Calculated properties

At the HSE06 hybrid DFT level, an interstitial Ta atom in GeAsSe (space group Pnna) (remark: this charge state isn't settled) shows a distance from the Ta atom to its nearest neighbour, Se (charge +4) of 2.41 Å, a distance from the Ta atom to its nearest neighbour, Se (charge +3) of 2.49 Å, a distance from the Ta atom to its nearest neighbour, Ge (charge +2) of 2.50 Å, a distance from the Ta atom to its nearest neighbour, Ge (charge +1) of 2.50 Å, a distance from the Ta atom to its nearest neighbour, Se (charge 0) of 2.48 Å and a distance from the Ta atom to its nearest neighbour, Se (charge -1) of 2.48 Å. At the HSE06 hybrid DFT level, an interstitial Ta atom in 2H-MoSe₂ (space group P6₃/mmc) shows a distance from the Ta atom to its nearest neighbour, Se (charge +3) of 2.57 Å, a distance from the Ta atom to its nearest neighbour, Se (charge +2) of 2.59 Å and a distance from the Ta atom to its nearest neighbour, Se (charge -1) of 2.34 Å.